Simulation summary

| crystal | system | method | remark | thermal resistivity increment ΔW (300 K) [m K/kW] |
|---|---|---|---|---|
| beta-Si₃N₄ | Si-site In (InSi), charge state -1, free-carrier scattering neglected, defect concentration 1 × 10²⁰ cm⁻³, directionally averaged | HSE06 (partly with r²SCAN force constants) + T-matrix and Boltzmann transport | the same calculation in r2SCAN missed its lab check on dopants that give free carriers; the defect's scattering is probably a little low; may not be converged in the phonon mesh; this method makes the pure crystal's conductivity far too high | 11 |